{"compound": "AgTeI (110)", "space_group": "C2/m, monoclinic", "system": "11.7 Å film", "method": "r²SCAN", "remark": "doubtful", "electron work function [eV]": 5.64}
{"compound": "Sc4AuGa3", "space_group": "Pmm2, orthorhombic", "system": "neutral point defect Ga_{Sc} (next to 2 Au and 5 Ga), 32-atom cell, from the pure elements", "method": "GGA-PBEsol", "formation energy E_f [eV]": 1.29}
{"compound": "Ag7Zn2Ga2", "space_group": "Imm2, orthorhombic", "method": "BLYP", "remark": "doubtful: it includes the strain energy of another functional's geometry", "formation energy per atom [eV atom⁻¹]": 0.08}
{"compound": "Li2SiS3", "space_group": "Imm2, orthorhombic", "method": "LDA", "V/N [Å³/atom]": 18.2}